Compound & Space group & System & Theory & Remark & Result \\
\hline
CoSi & P213 & free-standing 0.76 nm thick (111) film, 12 atomic layers, unlike faces with the top one Co-terminated and cut 0.71 Å above the next Si layer, with 3 F atoms/nm² adsorbed in an ordered layer on the top face & DFT (r2SCAN) & magnetic here, unlike the bulk, perhaps spuriously & relaxed interlayer distance between layers 1 and 2 from the top 0.370 Å; relaxed interlayer distance between layers 2 and 3 from the top 0.818 Å; relaxed interlayer distance between layers 3 and 4 from the top 0.921 Å \\
Cu$_{3}$Al & Pmmn, #59 & freestanding (001) thin film (t = 1.34 nm), 12-layer slab, symmetric Al/Cu termination with the cut plane 0.77 Å above the nearest Cu layer beneath it, a shorter than b & DFT (r2SCAN) & - & relaxed interlayer distance between layers 1 and 2 from the top 0.606 Å; relaxed interlayer distance between layers 2 and 3 from the top 1.558 Å; relaxed interlayer distance between layers 3 and 4 from the top 0.705 Å \\
Ti & P63/mmc & free-standing 2.9 nm thick (10-11) film, 26 atomic layers, both faces Ti-terminated and cut 0.37 Å above the next layer & DFT (r2SCAN) & magnetic here, unlike the bulk, perhaps spuriously & relaxed interlayer distance between layers 1 and 2 from the top 0.396 Å; relaxed interlayer distance between layers 2 and 3 from the top 1.730 Å; relaxed interlayer distance between layers 3 and 4 from the top 0.334 Å \\
Ir & Fm$\bar{3}$m, #225 & freestanding (111) thin film (t = 3.11 nm), thickness: 14 atomic layers, adsorbate: F (ordered, top side only), coverage: 7.8 atoms/nm² & DFT (r2SCAN) & - & relaxed interlayer distance between layers 1 and 2 from the top 2.162 Å; relaxed interlayer distance between layers 2 and 3 from the top 2.225 Å; relaxed interlayer distance between layers 3 and 4 from the top 2.231 Å \\
HfN & Fm$\bar{3}$m, #225 & freestanding (100) thin film (t = 0.45 nm), number of atomic layers N = 2 & DFT (r2SCAN) & - & relaxed interlayer distance between layers 1 and 2 from the top 2.221 Å \\
Os & P6$_{3}$/mmc, #194 & freestanding (0001) thin film (t = 1.08 nm), thickness: 5 atomic layers, adsorbate: F (ordered, top side only), coverage: 7.7 atoms/nm² & DFT (r2SCAN) & - & relaxed interlayer distance between layers 1 and 2 from the top 2.057 Å; relaxed interlayer distance between layers 2 and 3 from the top 2.193 Å; relaxed interlayer distance between layers 3 and 4 from the top 2.186 Å \\
TiAl & P4/mmm & free-standing 2.95 nm thick (110) film, indices of the four-atom cell, 21 atomic layers, both faces Al-terminated & DFT (r2SCAN) & magnetic here, unlike the bulk, perhaps spuriously & relaxed interlayer distance between layers 1 and 2 from the top 1.294 Å; relaxed interlayer distance between layers 2 and 3 from the top 1.418 Å; relaxed interlayer distance between layers 3 and 4 from the top 1.423 Å \\
Ta$_{2}$N & P$\bar{3}$m1, #164 & freestanding (0001) thin film (t = 3.92 nm), 24 atomic layers, Ta termination top and bottom, bulk-truncated d$_{12}$(Ta–N) = 1.26 Å & DFT (r2SCAN) & - & relaxed interlayer distance between layers 1 and 2 from the top 1.235 Å; relaxed interlayer distance between layers 2 and 3 from the top 1.232 Å; relaxed interlayer distance between layers 3 and 4 from the top 2.368 Å \\